[r²SCAN] Li₂ZnGeO₄ in Pc, No. 7: average volume per atom = 10.8 Å3/atom
[r²SCAN+rVV10] GeSiTe3 in P-31m: density = 5.54 g/cm3, formation energy with respect to competing phases = 10 meV atom⁻¹, E_coh = 3.34 eV/atom, D(EF) = 0.46 per eV per atom
[DFT (r²SCAN)] FeZrTaO₆ in P4₂nm, No. 102: r²SCAN bandgap before the G₀W₀ correction = 1.95 eV
[PBEsol+DMFT at 600 K] angelellite (Fe₄O₃(AsO₄)₂): proportion of states on the magnetic ions at that gap's poorer edge = 42 %